{"formula": "α-aluminum oxide", "case": "complex formed by a Ca atom occupying an Al lattice site and a Cl atom occupying an O lattice site, charge +2, spin 1, about C1 symmetry, nucleus: Al with 6 O at 1.80 to 2.11 Å, 5.9 Å from the atom with the most spin", "xc": "DFT-HSE06", "remark": "the isotropic part lacks core polarization", "smallest-magnitude principal value of the ²⁷Al hyperfine tensor [MHz]": -12.5, "principal ²⁷Al hyperfine coupling of second-largest magnitude [MHz]": -13.4, "²⁷Al principal hyperfine constant A_ii (largest in magnitude) [MHz]": -13.7}
{"formula": "2H-aluminum nitride", "case": "Fe atom occupying an Al lattice site, charge +1, spin 2, about C3v symmetry, nucleus: Al with 4 N at 1.89 Å, 5.01 Å from the atom with the most spin", "xc": "DFT-HSE06", "remark": "the isotropic part lacks core polarization", "smallest-magnitude principal value of the ²⁷Al hyperfine tensor [MHz]": -0.65, "principal ²⁷Al hyperfine coupling of second-largest magnitude [MHz]": -0.98, "²⁷Al principal hyperfine constant A_ii (largest in magnitude) [MHz]": -0.98}